Calculations on AlClF₂(a) → AlClF(a) + F(a) on CoAl(110)-Al/Co with optB88-vdW//rev-vdW-DF2 (remark: this method puts whole depositions too far uphill) yield a reaction energy (each species adsorbed separately) of 0.64 eV.
Calculations on Ru_Pt point defect in suspended monolayer 1T-PtS₂ with r²SCAN+rVV10 (remark: such values missed their lab check) yield a transition level above valence band (+1/0) of 0.08 eV, a transition level below conduction band (+1/0) of 1.98 eV, a transition level relative to the vacuum level (+1/0) of -6.60 eV, a transition level above valence band (0/-1) of 1.28 eV, a transition level below conduction band (0/-1) of 0.79 eV and a transition level relative to the vacuum level (0/-1) of -5.40 eV.
Calculations on an ordered alloy formed by replacing 1 out of every 4 As atoms with P in gallium arsenide in F4̄3m, No. 216 (electrically neutral P4̄3m cell of Ga₄As₃P, tensile test along [111], fully relaxed apart from the imposed strain) with DFT-r2SCAN (remark: not checked against measurements; earlier instabilities weren't tested) yield an ideal tensile strength (first peak of the true stress) of 13.9 GPa, an engineering tensile strain at the peak stress of 15 % and a change in the ideal tensile strength from the pure host's of 5.6 %.
With LAK on r²SCAN geometries, we obtain for an O atom (bonded to 3 In and 1 Zn; 2.75 Å from the defect) at an O vacancy holding two H (charge 0; as two H on metals; the missing O was bonded to 3 In and 1 Zn; nearest metals In at 2.0 Å, In at 2.5 Å, Zn at 2.5 Å, In at 2.7 Å and In at 2.8 Å) in amorphous In-Ga-Zn-O (In:Ga:Zn = 5:1:3) (remark: such values missed their lab check; a learned potential made the glass; includes a lasting rearrangement of the glass) a quadrupole coupling C_Q of ¹⁷O of 2.91 MHz.
Calculations on Y on Si's site in beta-Si3N4 in P63/m (net spin 1 μB at charge -2 and 0 μB at charge -3, in a metastable form at charge -2) with DD-r²SCAN + one-dimensional multiphonon theory with HSE06 coupling (remark: one charge is never the lowest (negative U); the repulsion is overstated; such values missed their lab check badly, and real capture can be far faster) yield a direct multiphonon capture cross-section at 300 K (electron capture at charge -2) of 2.9e-20 cm².
With transition-state theory on r²SCAN+rVV10, we obtain for tricarbonyl(2,3-dimethylbutadiene)ruthenium adsorbed on Ru(0001)-(2×2)-O (0.25 ML, hcp sites) (at a gas pressure of 10 Pa, in a 1.01 nm² simulation cell) (remark: not checked against measurements) a log10 of the equilibrium fractional coverage by the intact molecule, ignoring reactions (250 °C) of 0.0.
With RPBE//rev-vdW-DF2, we obtain for the formation of Al(N(CH₃)₂)* and Me-amd* from the adsorbed Al(N(CH₃)₂)(Me-amd) complex on aluminum/iridium-terminated IrAl(110) (Me-amd: N,N'-dimethylacetamidinate) (remark: this method puts whole depositions too far uphill) a reaction energy (each species adsorbed separately) of 0.41 eV.
Calculations on a surface Ir atom (bonded to 9 Ir, and to Si of the adsorbate; 0.1 Å above the adsorbate-free surface's top heavy atom) beside reacted SiMeCl3 (split into CH3Cl2Si (on Ir) and Cl (on Ir)) on adsorbate-free Ir(111) (adsorbate coverage of 0.98 per nm²) with RPBE ΔSCF on r²SCAN+rVV10 geometries (remark: its lab check passed, but had no case like this; other products may be lower) yield a core-level Ir 4f7/2 binding energy (from the Fermi level, calibrated to one measured line) of 60.53 eV and a core-level Ir 4f7/2 binding-energy shift (relative to the substrate's own line) of -0.28 eV.
Calculations on the TS of the ligand exchange TiBr₄(g) + SiH₂Cl₂(g) → TiBr₃Cl(g) + SiH₂BrCl(g) (via the spin-singlet route) with ωB97X-D3(BJ) yield a Si-Br distance (forming bond) of 2.53 Å and a Si-Br Mayer bond order (forming bond) of 0.61.
With HSE06+rVV10 on r²SCAN+rVV10 geometries, we obtain for h-BN monolayer, free-standing, with a 21.8° tilt grain boundary of 5- and 7-membered rings with like-atom B-B bonds, and one Zn atom (remark: not checked against measurements) a barrier to pass through the sheet from where it lands (from above) of 5.14 eV and a barrier to pass through the sheet from where it lands (from below) of 5.14 eV.
Calculations on tetrakis(ethylmethylamido)hafnium adsorbed on bare amorphous Al2O3 (1.11 nm² cell, gas at 10 Pa) with transition-state theory on r²SCAN+rVV10 (remark: crowded by its periodic images; includes a rearrangement of the surface; one patch of a glass that a learned potential made) yield a log10 of the equilibrium fractional coverage by the intact molecule, ignoring reactions (250 °C) of 0.0.
Calculations on a Cl atom (in Cl2HMoO2; bonded to Mo; one of 2 alike) of reacted MoO2Cl2 (turned into Cl2HMoO2 (with H from the slab, on Si)) on Si(110), with one H on each top Si atom (coverage 0.80 per nm²) with HSE06 ΔSCF on r²SCAN+rVV10 geometries (remark: not checked against measurements; other products may be lower; less sure, as electrons probably drifted into a level that the hole pulls down; a charge-transfer final state, so the main line may lie higher) yield a core-level Cl 2p3/2 binding-energy shift (relative to Cl bonded to Mo in gaseous MoO2Cl2) of -3.22 eV.
Calculations on antipolar orthorhombic (Pbca) HfO2 with In on 3.12% of the cation sites and Nb on 3.12% of the cation sites (stress-free, one quasi-random Hf30InNbO64 cell) with r²SCAN+rVV10 (remark: not checked against measurements) yield a computed band gap (counting any defect levels) of 3.6 eV.
Calculations on the aqueous reaction HBr + In(OH)2(SbH2)(H2O) → InBr(OH)2(H2O) + SbH3 (undissociated molecules at 1 mol/L in pure water, no explicit solvent) with ωB97M-V/SMD//B3LYP-D4 (remark: checked against only a few measurements) yield a Gibbs energy of reaction at 25 °C of -49.0 kJ/mol and an electronic energy of reaction of -46.6 kJ/mol.
Calculations on the ionization of the monoanion [WO₂(C₆H₆O₇)(OH)]⁻ to the dianion [WO₂(C₆H₅O₇)(OH)]²⁻ and H⁺ in aqueous media (ligand, in any protonation state: citrate) with ωB97M-V/SMD//B3LYP-D4 with no outer waters and a literature proton hydration energy (remark: this method missed its lab check; the method's mean absolute error on like measurements is 4.1 log units) yield a pKa at 25 °C of -1.2 and a standard Gibbs energy of reaction at 25 °C of -6.8 kJ/mol.
Calculations on the interstitial O-O pair in tetragonal copper dialuminide in I4/mcm, No. 140 (θ-phase supercell with 96 lattice sites, O–O distance 2.59 Å, 2 shared host neighbours, 4 Al around each O) with PBEsol on rescaled r²SCAN geometries (remark: not checked against measurements) yield a binding energy (positive if they attract) of 0.394 eV.
Calculations on tetragonal AuNa₂ in I4/mcm, No. 140 (crystal structure from r2SCAN) with r²SCAN with spin–orbit coupling + Boltzmann transport with a constant mean free path (remark: the same calculation in r2SCAN missed its lab check; a component's sign depends on the scattering that is assumed; so anisotropic that a polycrystal's value can lie far from the mean) yield an ordinary weak-field Hall coefficient at 295 K (negative if electron-like) (field along a) of -2.07 ×10⁻¹⁰ m³/C, an ordinary weak-field Hall coefficient at 295 K (negative if electron-like) (field along c) of -0.501 ×10⁻¹⁰ m³/C and an ordinary weak-field Hall coefficient at 295 K (negative if electron-like) (averaged over directions) of -1.55 ×10⁻¹⁰ m³/C.
With ωB97M-V/C-PCM//B3LYP-D4, we obtain for the transformation of Sn(OH)₃(OSnF(OH)₂) into SnF₂(OH)₂ and Sn(OH)₄ by reaction with HF under aqueous conditions (undissociated solutes at 1 mol L⁻¹ in pure water, no explicit solvent molecules) (remark: checked against only a few measurements) a Gibbs energy of reaction at 25 °C of -19.9 kJ/mol.
Calculations on anatase-type TiO₂ with Ti-site co-doping by 1 Mg and 1 W per 8 formula units (lowest-energy config. found, stress σ = 0) with DFT (LDA) (remark: the same calculation in r2SCAN+rVV10 missed its lab check; these methods wrongly put other TiO2 phases below rutile) yield an energy relative to the rutile phase of -41.4 meV per formula unit.
With DFT-HSE06, we obtain for Vac(O) in monoclinic hafnium oxide (charge +1, spin 1/2, on the O site with 3 Hf at a mean 2.08 Å, about C1 symmetry, nucleus: Hf with 7 O at 2.04 to 2.25 Å, 3.39 Å from the atom with the most spin) (remark: hardly checked against measurements for such a metal; the orbital term is left out, and may be large; the isotropic part lacks core polarization) a principal ¹⁷⁷Hf hyperfine value (smallest in size) of 13.8 MHz, a principal ¹⁷⁷Hf hyperfine value (middle in size) of 14.3 MHz and a principal ¹⁷⁷Hf hyperfine value (largest in size) of 15.3 MHz.
Calculations on butanal adsorbed on pristine C54-TiSi₂(001) (at a gas pressure of 10 Pa, in a 1.57 nm² simulation cell) with transition-state theory on r²SCAN+rVV10 (remark: not checked against measurements; the adsorbed molecule has a nearly broken bond; the slab has a lower form) yield a log10 of the equilibrium fractional coverage by the intact molecule, ignoring reactions (250 °C) of 0.0.
With rev-vdW-DF2, we obtain for a rhombohedral-stacked MoSe₂ bilayer in the AbA BcB configuration (compressive normal stress of 2 GPa across the layers, letters run bottom to top, capital letters denote anions) (remark: not checked against measurements; sensitive to the choice of valence shells) an interlayer spacing between the facing atomic planes of 2.947 Å.
Calculations on Zn,Mo-codoped polar orthorhombic ZrO₂ (Pca2₁) with 3.12% Zn and 3.12% Mo on the cation sites (relaxed lattice parameters and positions (zero stress), one Zr₃₀ZnMoO₆₄ SQS, no configurational averaging) with r²SCAN+rVV10 yield a mean static permittivity (at fixed strain) of 27.0, a static permittivity along the long axis a (at fixed strain) of 22.5, a static permittivity along b (at fixed strain) of 28.6 and a static permittivity along the polar axis c (at fixed strain) of 30.0.
Calculations on the gas-phase reaction SiF4(PH3) → SiF4 + PH3 with ωB97M(2)//PBE0-D3(BJ) (remark: not checked against measurements; a ligand is only loosely held) yield a bond dissociation enthalpy at 298 K of 2.5 kJ/mol.